DFT results

At the transition-state theory on r2SCAN+rVV10 level, the reaction O-H* + Zr(NMe2)4 → O-Zr(NMe2)3* + HNMe2 (Zr(NMe2)4 = tetrakis(dimethylamido)zirconium) at a full inhibitor layer of acetic acid (bound by AcOH + OH* → C2H3O2* + H2O; 3.4 per nm²) on a-SiO₂ slab with 4.1 surface OH per nm² (lateral cell area 1.45 nm², under 10 Pa of gas) (remark: not checked against measurements; from a constrained structure, not a true saddle; one patch of a glass that a learned potential made; the slab has a lower form; with estimated vibrations) shows a base-10 logarithm of the per-site net rate in s⁻¹ at 150 °C, assuming no competing reactions of -5.8, a base-10 logarithm of the per-site net rate in s⁻¹ at 250 °C, assuming no competing reactions of -5.7 and a base-10 logarithm of the per-site net rate in s⁻¹ at 350 °C, assuming no competing reactions of -5.6.